tetragonal lead tin selenide Pb5SnSe6 (P4/mmm); optPBE-vdW; heat of formation: -0.6 eV atom⁻¹
tetragonal Gd2SbO2 (I4/mmm); OFR2; theoretical bandgap: 0.0 eV
orthorhombic TaMoCoRh intermetallic (Pmmm); LDA; electronic DOS in a window of about ±0.4 eV centered on the Fermi energy: 0.915 states/eV per atom
tetragonal LaYCd6 intermetallic (P4/mmm), 3:3 superlattice; HISS; average volume per atom: 24 Å³/atom
monoclinic iridium platinum silicide IrPtSi2 (P2_1/c), 2:2 superlattice; HSE06; theoretical bandgap: 0.0 eV
orthorhombic Ca2Ir2In intermetallic (Immm); PBEsol; electronic DOS in a window of about ±0.4 eV centered on the Fermi energy: 0.504 states/eV per atom
B11 TiAu (P4/nmm); PBEsol+DMFT; maximum long-time d-shell magnetic moment in the paramagnetic phase: 0.093 μ_B; largest instantaneous d-shell moment m_inst: 1.658 μ_B; QP mass enhancement: 1.153
tetragonal LaCuAuGa2 intermetallic (I-4m2); vdW-DF3-opt2; electronic DOS in a window of about ±0.4 eV centered on the Fermi energy: 0.577 states/eV per atom
rhombohedral Sc2GeTe (R-3m); r2SCAN; electronic DOS in a window of about ±0.4 eV centered on the Fermi energy: 0.168 states/eV per atom
orthorhombic Cr4Fe2AlGa intermetallic (Pmmm), 1:1 superlattice; PBEsol; electronic DOS in a window of about ±0.4 eV centered on the Fermi energy: 0.823 states/eV per atom
tetragonal LiBS2 (I-42d); MS-PBEl; me*: 0.42 mₑ
orthorhombic tantalum nickel phosphide TaNiP (Pnma); r2SCAN; average volume per atom: 13 Å³/atom
monoclinic tantalum molybdenum tungsten nitride Ta2MoWN2 (P2_1/m), 2:2 superlattice; r2SCAN; electronic DOS in a window of about ±0.4 eV centered on the Fermi energy: 0.253 states/eV per atom
tin zinc sulfide SnZnS2, ultrathin sheet; HSE06; theoretical minimum direct energy gap: 1.877 eV
hexagonal ZrCuGa intermetallic (P6_3/mmc); PBEsol; electronic DOS in a window of about ±0.4 eV centered on the Fermi energy: 0.709 states/eV per atom
orthorhombic NbCuNi intermetallic (Imma), 1:1 superlattice; TM (remark: doubtful: it includes the strain energy of another functional's geometry); heat of formation: 0.0 eV atom⁻¹